harmonic transition-state theory on rev-vdW-DF2 run on reaction N2H4* → NH2NH* + H* on Ru(0001) precovered with 1.3 hfac per nm², 1.59 nm² cell, hfac: hexafluoroacetylacetonate (remark: this method missed its lab check on clean surfaces' barriers; any barrier to entering the layer is left out) finished: log10 of the probability of reaction per impinging gas molecule at 300 °C, provided the layer does not block it = 0.0
harmonic transition-state theory on RPBE//rev-vdW-DF2 run on reaction MoO2(acac)2* → MoO2(CH3C(O)CC(CH3)O)(acac)* + H* on Mo(110) precovered with 9.1 NH per nm², 1.75 nm² cell, acac: acetylacetonate (remark: the layer has a lower arrangement that the search missed; the layer rearranges into a higher form than its reference, and a lower one may exist; any barrier to entering the layer is left out; may be too fast, as any rise to the separated fragments isn't counted) finished: log10 of the probability of reaction per impinging gas molecule at 300 °C, provided the layer does not block it = -9.9
harmonic transition-state theory on rev-vdW-DF2 run on reaction N2H4* → 2 NH2* on Rh(111) precovered with 1.9 (MeCp) per nm², simulation cell of 1.57 nm² in the surface plane (remark: this method missed its lab check on clean surfaces' barriers; any barrier to entering the layer is left out) finished: log10 of the probability of reaction per impinging gas molecule at 300 °C, provided the layer does not block it = 0.0
harmonic transition-state theory on rev-vdW-DF2 run on the reaction (CH3)2NNH2* → N(CH3)2* + NH2* on Ir(111) precovered with 3.1 acac per nm², 1.61 nm² cell, acac: acetylacetonate (remark: this method missed its lab check on clean surfaces' barriers; the layer has a lower arrangement that the search missed; the layer rearranges into a higher form than its reference, and a lower one may exist; the search may have missed a lower arrangement of the layer; any barrier to entering the layer is left out; may be too fast, as any rise to the separated fragments isn't counted) finished: log10 of the probability of reaction per impinging gas molecule at 300 °C, provided the layer does not block it = -4.3